Calculated properties

At the PET-MAD-S 1.6 (machine-learned potential) level, TaW$_7$ (P2/m) shows a volume per atom of 16.2 Å3/atom.
According to r²SCAN, beta-trigermanium tetranitride (P6$_3$/m) has a calculated minimum vertical band gap of 2.679 eV.
At the GGA-PBEsol level, copper aluminum dioxide (I$\bar{4}$2d) (+1.6% biaxial strain in the (001) plane) shows a unit-cell parameter a of 4.586 angstrom, a lattice constant c of 8.346 angstrom, a calculated density of 4.637 g/cm³, an average distance from each atom to its closest neighbor of 1.859 angstrom, a shortest O–neighbor distance in the first coordination shell of 1.777 angstrom and a longest O bond length in the first coordination shell of 1.777 angstrom. When unstrained CuAlO2 (rhombohedral, R-3m) is measured, the density is 5.104 g/cm³ (X-ray).
According to LDA, CaSn$_2$CdO$_4$ (Pm) (at 1.5 GPa) has a longest O bond length in the first coordination shell of 2.800 angstrom and a change in cell volume of -2.697 %.